Compound & Symmetry & Case & experiment & Method & Remark & Result \\
\hline
Na$_{2}$CaP$_{4}$O$_{12}$ & P4/nbm, #125 & (001) surface & - & DFT (r2SCAN) & - & surface energy γ 0.8 J/m2 \\
MgV$_{2}$O$_{5}$ & Cmcm, #63 & - & - & hybrid DFT (HSE06) & without scattering by spins & lattice contribution to the a-axis thermal conductivity at 300 K (HSE06 + BTE) 8.58 W/m·K; phononic thermal conductivity κ$_{ph}$ parallel to the crystallographic b axis at 300 K from the BTE at the HSE06 level 5.19 W/m·K; component of the lattice thermal conductivity tensor along c at 300 K (DFT-HSE06, BTE) 6.44 W/m·K; isotopically pure mean κ$_{L}$ at 300 K (HSE06, BTE) 6.76 W/m·K; lattice thermal conductivity along the most conductive direction at 300 K from the Boltzmann transport equation with HSE06 8.58 W/m·K \\
PdAg2S & Cmcm & (530) surface & - & r²SCAN+rVV10 & - & work function Φ 4.4 eV \\
RbAu$_{3}$Sn$_{4}$ & P4/mmm, #123 & (001) surface & - & DFT (r2SCAN) & - & work function Φ 1.8 eV \\
CaIr2Ga2 & P4/nmm & start: r²SCAN & - & G0W0@r²SCAN & - & Fermi-level renormalisation factor Z from single-shot GW on r²SCAN 0.71; G0W0/r2SCAN relative band narrowing at E$_{F}$ 4 %; G0W0 occupied bandwidth (r2SCAN starting point) 10.32 eV \\
WFe$_{22}$B$_{6}$ & F$\bar{4}$3m, #216 & - & - & DFT (r2SCAN) & - & ⟨ε$_{2}$^inter⟩ (λ = 800–2500 nm) 46.5; spectrally averaged (700–1350 nm) volume-normalised absorption of a small nanosphere in water 3.8 μm² per μm³; spectrally averaged (400–700 nm) volume-normalised absorption of a small nanosphere in water 12.9 μm² per μm³ \\
GdFe$_{2}$Si$_{2}$ & I4/mmm, #139 & - & - & DFT (r2SCAN) & - & ρ$_{calc}$ 6.84 g/cm^3; E$_{compound}$ − E$_{competing}$ phases -49 meV atom⁻¹; E$_{coh}$ 5.08 eV per atom; DOS at the Fermi level 0.27 per eV per atom \\
olivine-type lithium iron(II) arsenate & - & - & - & r²SCAN+U & - & bulk modulus K 90 GPa \\
ZnBe2Se3 & Cc & (33-1) surface & - & r²SCAN+rVV10 & - & surface energy γ 0.7 J/m2 \\
ordered Mg$_{0.75}$Cd$_{0.25}$O & Cm, #8 & - & - & a photodiode's simulation (drift-diffusion, with HSE06's gap and AMSET on r²SCAN's bands) & - & bandwidth (BW) as a photodiode 6.28 GHz; bandwidth × quantum efficiency 6.28 GHz; saturation photocurrent density 245.8 A/cm²; QE at 248 nm 100 % \\
LaHI$_{2}$ & P6$_{3}$/mmc, #194 & (0001) surface & - & r²SCAN+rVV10 & - & surface energy γ 0.1 J/m2 \\
ordered In$_{0.875}$Al$_{0.125}$As & F$\bar{4}$3m, #216 & (100) surface & - & r²SCAN+rVV10 & - & surface energy γ 0.9 J/m2 \\
Ho$_{3}$CrO$_{6}$ & R$\bar{3}$, #148 & - & - & DFT (r2SCAN) & 4f moments left out; the magnetic order is undecided & magnetization M 0.0 μ_B/atom \\
chromium aluminium carbide MAX phase & - & - & shear modulus 121 GPa (ceramic), Young's modulus 278 GPa (polycrystal, 298 K, hot-pressed at 1400 C for 1 h) & DFT (PBEsol) & - & shear modulus 146 GPa; tensile modulus 353 GPa \\
RbTlSiS3 & C2/m & - & - & r²SCAN+rVV10 & - & shear modulus 8 GPa; tensile modulus 22 GPa \\
CaNi2F6 & P-31m & - & - & Boltzmann equation in r²SCAN+U & - & r2SCAN+U coherence fraction κ$_{C}$/(κ$_{P}$ + κ$_{C}$) at 300 K 4.92 %; r2SCAN+U average phonon linewidth-to-frequency ratio at 300 K 1.7 % \\
Ag2InGaS4 & I-42m & - & - & DFT (r2SCAN) & - & ΔE$_{f}$ -0.6 eV per atom \\
Cu2ZnSiTeS3 & Cm & - & - & AMSET without the carriers' screening of phonons (r²SCAN's bands fitted to HSE06's, with spin-orbit coupling) & - & relative contribution of polar optical phonons to hole scattering in the pure crystal at 600 K 94 %; best-to-worst-axis S²σ ratio at 600 K from AMSET, at the hole concentration that maximises the best-axis S²σ 19.8; doping-optimised p-type AMSET power factor along the most favourable axis at 600 K 48.2 μW/(cm K²); electrical conductivity σ computed with AMSET for 10¹⁹ cm⁻³ hole doping at 600 K 18 S/cm; AMSET-calculated mobility at 600 K for a hole concentration of 10¹⁹ cm⁻³ 11 cm2/V·s \\
CrVO4-type InPO4 & Cmcm & - & - & B3LYP & - & ε(0) 9 \\
Mg3BN3 & P63/mmc & - & - & DFT (r2SCAN) & without LO-TO splitting & highest phonon wavenumber at q = 0 (without LO–TO splitting) 1848 cm⁻¹ \\
Ga$_{2}$SiTe & I$\bar{4}$2d, #122 & (101) surface & - & r²SCAN+rVV10 & - & surface energy γ 0.8 J/m2 \\
Sr$_{2}$TaNb$_{4}$O$_{9}$ & P4/mmm, #123 & - & - & DFT (r2SCAN) & - & V/N 13 Å3/atom \\
LaGa$_{2}$H$_{2}$ & P$\bar{3}$m1, #164 & (10$\bar{1}$1) surface & - & DFT (r2SCAN) & - & work function Φ 4.0 eV \\
K3DyV2O8 & P-3m1 & - & - & DFT (r2SCAN) & - & ΔE$_{f}$ -2.8 eV per atom \\